When hexagonal V2W3N5 (space group P-6m2) is calculated with LDA, the density of states within about 0.2 eV of the Fermi level is 0.376 states/eV per atom. When Zr4CoAu (space group I422) (+2.4% shear strain between [100] and [001]) is calculated with PBE, the density of states within about 0.2 eV of the Fermi level is 1.283 states/eV per atom, the energy relative to the unstrained cell is 0.849 meV/atom and the shear stress is 0.576 GPa. When trigonal FeCoNi (space group P3m1) ([0001] axis strained uniaxially by -3%) is calculated with r2SCAN, the density of states within about 0.2 eV of the Fermi level is 1.017 states/eV per atom, the mean Fermi velocity is 2.757 10⁵ m/s, the spin polarisation near the Fermi level is -74.93 % and the largest spin moment on one atom is 2.744 μB. When orthorhombic PdRu3Si4 (space group Amm2) (in the unit cell of PdNi3Si4) is calculated with r2SCAN, the density of states within about 0.2 eV of the Fermi level is 0.613 states/eV per atom. When NiAuMg2 (space group P4/mmm) (+1% biaxial strain in the (110) plane) is calculated with PBE, the density of states within about 0.2 eV of the Fermi level is 0.470 states/eV per atom, the mean Fermi velocity is 6.710 10⁵ m/s, the energy relative to the unstrained cell is 0.558 meV/atom and the mean in-plane stress, positive in tension is 0.571 GPa. When rhombohedral AlMo3 (space group R-3m) is calculated with BLYP, the density of states within about 0.2 eV of the Fermi level is 0.838 states/eV per atom and the mean Fermi velocity is 4.340 10⁵ m/s. When trigonal ordered ZrSe0.5Te1.5 (space group P3m1) (+1.5% shear, axes [11-20] and [0001]) is calculated with PBE, the density of states within about 0.2 eV of the Fermi level is 0.297 states/eV per atom. We ran r2SCAN on orthorhombic CdAgCu (space group Imma) and found that its density of states within about 0.2 eV of the Fermi level is 0.326 states/eV per atom. When Co3PdB2 (space group Fmm2) (+3% uniaxial strain along [001]) is calculated with RPBE, the density of states within about 0.2 eV of the Fermi level is 1.177 states/eV per atom, the spin polarisation near the Fermi level is -58.63 % and the largest spin moment on one atom is 1.130 μB. When orthorhombic CrTaO4 (chromium tantalate) (space group Cmmm) is calculated with RPBE, the density of states within about 0.2 eV of the Fermi level is 0.062 states/eV per atom, the spin polarisation near the Fermi level is 99.99 % and the largest spin moment on one atom is 2.787 μB. When tetragonal HfCo2Si (space group P4/mmm) ([110] axis strained uniaxially by -1%) is calculated with PBEsol, the density of states within about 0.2 eV of the Fermi level is 0.682 states/eV per atom, the energy relative to the unstrained cell is 0.777 meV/atom and the uniaxial stress, positive in tension is -2.014 GPa. We ran PBE on trigonal ordered Ta0.5Nb0.5N (space group P3m1) and found that its density of states within about 0.2 eV of the Fermi level is 0.254 states/eV per atom and its mean Fermi velocity is 3.270 10⁵ m/s.